1. orthorhombic Sn2GeSi5 in Cmm2: GFN1-xTB (tight binding) (remark: without LO-TO splitting) highest Γ-point phonon frequency 467 cm-1
2. tetragonal LaIrP in I41md, -0.75% isotropic strain within the (110) plane: PBEsol (remark: without LO-TO splitting) highest Γ-point phonon frequency 351 cm-1